First-principles data

compound; space group; case; functional; remark; calculated band-gap energy [eV]; experiment
InB2N3; Fmm2; -; HSE06@PBE; -; 3.23; -
Ba2LiGaO4; P4/mmm; -; HSE06@PBE; -; 3.14; -
ordered Mo2Se0.5S0.5; P3m1; constrained to the Bi4SeS lattice; LDA; -; 0.00; -
Zr2NSe; P4/mmm; -; optB88-vdW; -; 0.00; -
NbWMo3; Fmm2; ε_biax = +2% in the (001) plane; r²SCAN; -; 0.00; -
Pd2AuNiGe2; P-6m2; constrained to the Pd2CoNiGe2 lattice; optB86b-vdW; -; 0.00; -
ordered Zn2Ge0.5Si0.5O4; I-4; +3.6% shear deformation between [001] and [100]; LDA; -; 2.57; -
MgB2SnO6; R-3; -; HSE06@PBE; -; 5.81; -
ordered PtS0.5Se0.5Te; Pm; ε_biax = -1% in the (001) plane; r²SCAN+rVV10; -; 0.00; -
ordered Ga0.125Al0.875N; Pmm2; +1% axial strain in the [001] direction; PBEsol; -; 3.04; -
Mg2CdHgTe4; Cm; +2% biaxial strain in the (010) plane; HSE06@PBE; -; 1.43; -
MgTe; P6422; -; GW (G0W0 from LDA); -; 2.68; MgTe (phase not stated): band gap 3.5 eV (approximate)
palladium (Pd); -; (001)-plane biaxial strain: +2%, cell clamped out of plane; revPBE+SOC; -; 0.00; unstrained Pd (Fm-3m): band gap 0 eV (a metal, no gap)
Ag2CdTiO4; P-3m1; -; r²SCAN; -; 0.00; -
SbGaN2; R3m; -; HSEsol; -; 0.50; -
MgSnO2; P-6m2; -; revPBE; -; 0.00; -
HfTiO4; P21; +3% uniaxial strain along [001]; PBE; -; 2.59; HfTiO4 (orthorhombic, Pbcn): optical gap 3.42 eV (nanostructure, nanocrystalline sputtered film, allowed indirect transition, optical transmission)
ordered Ga0.75In0.25Sb; P-43m; -; rSCAN; doubtful: the gap is so narrow that the bands may be crossed or inverted; 0.14; Ga0.75In0.25Sb (alloy, F-43m): band gap 0.5 eV (polycrystal, 300 K, electrical and optical)
daubréelite (iron thiochromite); -; ε_biax = -0.5% in the (001) plane; PBE; not the ground state; 0.00; -
PbZrO3; Amm2; +2% uniaxial strain along [010]; HSE06@PBE; -; 3.66; -
Na3AsP2H18; P-3m1; (10-10)-plane biaxial strain: +1.5%, cell clamped out of plane; PBE; -; 0.00; -
SnPtSe4; -; sheet, on the lattice of SnPtS4; HSE06; -; 1.27; -
D019 V3Sn; -; -; PBE; -; 0.00; V3Sn (A15, Pm-3n): band gap 0 eV (a metal, no gap)
ordered Ge0.5Si0.5O2; P63mc; at a pressure of 5 GPa; HSE06@PBE; -; 6.33; -